Computed values

compound & space group & system & theory & remark & result \\
\hline
orthorhombic Cd$_{2}$S$_{2}$SeZn (010) & Imm2 & 6.2 Å film & HSE06@PBE & - & calculated E$_{g}$^dir 2.389 eV \\
trigonal PbS$_{2}$Se$_{2}$Ti & P3m1 & Nb$_{\mathrm{Pb}}$ center, 1 in 4 & rev-vdW-DF2 & - & substitutional energy -3.41 eV \\
Li2AuGa & F-43m & (110) surface, 10.9 Å film & DFT (LDA) & - & work function φ 3.84 eV \\
YNb5VSn6 & Cmm2 & - & SCAN & doubtful: it includes the strain energy of another functional's geometry & formation energy per atom -0.39 eV per atom \\